When the Br adatom on the (111) surface of cubic copper (Fm$\bar{3}$m) (stepped (557) surface, no reconstruction, close-packed A steps separated by 12.4 Å terraces, Br adsorbed every 7.6 Å along the step in a threefold hcp site formed by 2 edge and 1 terrace Cu atoms) is calculated with DFT-PBEsol, the vertical position with respect to the bulk-terminated step edge (positive upward) is 1.89 Å, the lateral offset from the unrelaxed step edge toward the lower terrace is -0.41 Å and the shortest Br-Cu interatomic distance is 2.40 Å.
When the Si solute atom at the (110) surface of cubic wolfram (Im$\bar{3}$m) (stepped (5 4 $\bar{1}$) surface without reconstruction, 11.6 Å terraces, steps parallel to [1$\bar{1}$1], one step-edge W replaced by Si every 8.2 Å along the step) is calculated with DFT-PBEsol, the vertical position with respect to the bulk-terminated step edge (positive upward) is -0.17 Å, the lateral offset from the unrelaxed step edge toward the lower terrace is -0.10 Å and the shortest Si-W interatomic distance is 2.59 Å.